Compound & System & Functional & Remark & Initial-state energy relative to the isolated neutral dangling bond and gas-phase HF [eV] \\
\hline
silicon dangling bond with two N neighbors and one O neighbor, near the interface between Si(001) and Si₂N₂O & 3.4 Å into the amorphous Si2N2O from interface 2, total charge 0, reaction: Si• + HF → Si-F + H & RPBE & one path at one site in one model; the released atom ends up bonded, not free; an end point may not be fully relaxed; the reactants have a lower arrangement; not checked against measurements & 0.83 \\
Ga DB (Sb_2O back-bonded) near Al₂O₃/GaSb(001) with Ga termination & 0.2 Å into the GaSb from interface 1, the upper cation-terminated (001) face of GaSb against Al2O3, total charge 0, reaction: Ga• + HF → Ga-F + H & r²SCAN+rVV10 & one path at one site in one model; the released atom ends up bonded, not free; an end point may not be fully relaxed; the path dips below its start; the reactants have a lower arrangement; not checked against measurements & -0.34 \\